{"compound": "WZn2MgO6", "space_group": "R3, no. 146", "system": "Cu_Zn center (3-fold site), site fraction 1/8", "method": "optB86b-vdW", "net magnetic moment of the simulation cell (spin only) [Bohr magnetons]": 1.002, "maximum local spin moment [Bohr magnetons]": 0.589}
{"compound": "Ga3Co5", "space_group": "Cmmm, no. 65", "system": "In_Ga center (8-fold site), site fraction 1/12", "method": "r2SCAN meta-GGA", "remark": "doubtful: two programs disagree under PBEsol", "substitutional energy [eV]": 1.19}
{"compound": "AgRbO2", "space_group": "C2/c, no. 15", "system": "P_O center, site fraction 1/16", "method": "MACE-MPA-0 (machine-learned potential)", "substitutional energy [eV]": 2.60}
{"compound": "Zr2ZnIn", "space_group": "P4/mmm", "method": "r2SCAN+D3(BJ)", "V/N [Å³/atom]": 19.7}